Simulation summary

Task: estimate the r²SCAN, of the electrons alone, at long wavelengths result for cubic Hg$_3$Se$_2$Cl$_2$ (space group I2$_1$3).
Answer: refractive index n 2.306 and birefringence Δn 0.000

Q: What does r²SCAN give for rhombohedral TlAs (space group R$\bar{3}$m)?
A: The crystal density is 8.66 g/cc, the energy of cohesion is 2.45 eV atom⁻¹ and the density of states at the Fermi energy is 0.46 per eV per atom.

Q: What does r²SCAN give for Zr2VSb (space group I-42m) (no spin)?
A: The crystal density is 7.20 g/cc, the energy of cohesion is 4.96 eV atom⁻¹ and the density of states at the Fermi energy is 1.092 per eV per atom.

Task: estimate the r²SCAN+rVV10 result for orthorhombic NaCsTe (space group Pnma).
Answer: lowest exciton binding energy including phonon screening 0.0830 eV, ground-state exciton radius with lattice screening 13.0 Å, phonon energy ħω below which 90% of the lattice screening arises 21 meV, relative decrease in lowest-exciton binding energy from ionic screening 41 % and direct exciton binding energy relative to the highest polar optical phonon energy 3.96

Task: estimate the r²SCAN result for monoclinic BiLiSiO$_5$ (space group Cc).
Answer: crystal density 5.28 g/cc, decomposition energy (negative if stable) 93 meV per atom and energy of cohesion 4.78 eV atom⁻¹

Q: What does r²SCAN give for weberite-type TaLa$_3$O$_7$ (space group Cmcm) (remark: without LO-TO splitting)?
A: The top zone-centre optical mode is 844 cm⁻¹.

Task: estimate the r²SCAN result for rhombohedral AuSmS$_2$ (space group R$\bar{3}$m).
Answer: crystal density 6.01 g/cc and decomposition energy (negative if stable) 75 meV per atom

Task: estimate the r²SCAN result for monoclinic Cs$_2$SiTe$_3$ (space group C2/m).
Answer: volume 48.1 Å³ per atom

Q: What does r²SCAN+rVV10 give for trigonal V$_2$Tl$_4$O$_7$ (space group P$\bar{3}$m1)?
A: The crystal density is 7.45 g/cc, the decomposition energy (negative if stable) is -22 meV per atom and the energy of cohesion is 4.90 eV atom⁻¹.
Measurements on V2Tl4O7 (phase not stated) find a density of 8.21 g/cm³ (292 K).

Task: estimate the r²SCAN+rVV10 result for SrAg2GeS4 (space group I222).
Answer: crystal density 4.73 g/cc, decomposition energy (negative if stable) -24 meV per atom and energy of cohesion 3.97 eV atom⁻¹
In experiments on SrAg2GeS4 (tetragonal, I-42m), the density is 4.688 g/cm³ (calculated from X-ray cell).

Q: What does PBEsol give for hexagonal Rh$_3$LuB$_2$ (space group P6/mmm)?
A: The volume is 12.7 Å³ per atom.

Task: estimate the HSE06 result for LuCd2InS4 (space group P-3m1).
Answer: computed minimum direct band gap 2.02 eV, crystal density 5.26 g/cc and decomposition energy (negative if stable) 72 meV per atom